Formula & Symmetry & Case & Functional & Remark & Result \\
\hline
lacroixite (AlFNaO$_4$P) & - & v$_\text{F}$[0], 48-atom cell & DSH & - & calculated energy gap between occupied and unoccupied states 4.427 eV; M$_{tot}$ per cell 1 Bohr magnetons; largest local magnetic moment (spin contribution) 0.048 Bohr magnetons \\
In$_2$Ga$_5$Sb$_7$ & P1, #1 & $\mathrm{Mg_{In}}$, site fraction 1/4 & HSE06 & - & calculated energy gap between occupied and unoccupied states 0.000 eV \\
ZrCoGa & P-62m & (10-10) surface, 7.9 Å film & PBEsol & - & mean density of states in a window of roughly ±0.2 eV centred on E$_F$ 0.951 states/eV per atom \\
SnSb2Te4 & R-3m & Se substituting for Te (3-fold site), 1 in 16 & HSE06 & doubtful: it includes the strain energy of another functional's geometry & energy of substitution -0.06 eV \\
CoAsO$_4$ & C2/m, #12 & ultrathin sheet, 4 monolayers & sX-LDA & - & calculated energy gap 5.22 eV \\
GeSeTe & P2$_1$/m, #11 & ultrathin sheet, 2 monolayers & r2SCAN & - & calculated energy gap 0.00 eV \\
TiFeCoSn & F-43m & (110) surface, 4.2 Å film & SOGGA & doubtful: it includes the strain energy of another functional's geometry & E$_{surf}$ 2.09 J/m2 \\
Pt$_4$Ni$_5$ & I4/mmm, #139 & - & PBEsol & - & bulk modulus 249 GPa \\
AuCu$_2$ & I4$_1$/amd, #141 & - & r2SCAN & - & ΔE$_f$ -0.04 eV per atom \\
MgCdS$_2$ & Cm, #8 & (010) surface, thickness t = 10.2 Å & PBEsol & - & ionisation energy 6.24 eV \\
SrMg3Cu & P21/m & (110) surface, 8.1 Å film & r2SCAN+rVV10 & - & E$_{surf}$ 0.79 J/m2 \\
Y$_3$ZnGa$_2$ & - & thin film exposing the (110) face, thickness ≈ 10 Å & r2SCAN & - & mean density of states in a window of roughly ±0.2 eV centred on E$_F$ 0.619 states/eV per atom \\
TiAl$_2$ & I4$_1$/amd, #141 & - & rev-vdW-DF2 & - & mean density of states in a window of roughly ±0.4 eV centred on E$_F$ 0.454 states/eV per atom \\
TaNb2SiC4 & P3m1 & neutral Ta vacancy, 32-atom cell, from the pure elements & PBEsol & - & formation energy E$_f$ 4.24 eV \\
La$_6$Pt$_4$CuAuIn$_6$ & P$\bar{6}$2m, #189 & - & PET-MAD-S 1.6 (machine-learned potential) & - & ΔE$_f$ -0.98 eV per atom \\
Ag4SnSb & P4/mmm & (110) surface, 10.5 Å film & r2SCAN & - & mean density of states in a window of roughly ±0.2 eV centred on E$_F$ 0.294 states/eV per atom \\